DFT results

According to r2SCAN+rVV10, a loss peak (mostly the symmetric C-H stretch of CH3 bonded to N) in the infrared difference spectrum (after less before, reacting groups only, field normal to the surface, 20 cm-1 line width) of the step O-H* + (O)2Hf(C5H5)(NMe2)* → (O)3Hf(C5H5)* + HNMe2 (earlier: HfCp(NMe2)3 binds at O-H and loses NMe2 as HNMe2, then the grafted group loses NMe2 as HNMe2 to another O-H) on amorphous SiO2 slab bearing 4.1 OH per square nanometer of surface (cell area 1.5 nm²) (remark: such values missed their lab check in r2SCAN+rVV10; one small patch, and a learned potential made the glass; the product may have lower forms) has a harmonic frequency ω of 2952 cm-1.
According to LAK on r2SCAN geometries, an O atom (bonded to 3 In and 1 Zn; to 3 In without the defect; 3.63 Å from the defect) at an O vacancy with one H 3.7 Å away (charge +1; as H on metal; the missing O was bonded to 3 In and 1 Zn; the metals nearest to the vacant site are Zn at 1.6 Å, In at 2.1 Å, In at 2.6 Å, Zn at 3.0 Å and In at 3.0 Å) in amorphous In-Ga-Zn oxide (In:Ga:Zn = 5:1:3) (remark: such values missed their lab check; a learned potential made the glass) has a ¹⁷O QCC (C_Q) of 3.04 MHz.